Calculated properties

According to r²SCAN+rVV10, rubidium cerium zirconium sulfide (Rb₃Ce₂ZrS₆) (C2/m, #12) has a magnetisation μ0M of 0.10 T and a spin polarisation at the Fermi level of 72 %.
According to DFT (r2SCAN), ScHfC (Pmmn) has a Fermi-level density of states of 0.62 per eV per atom.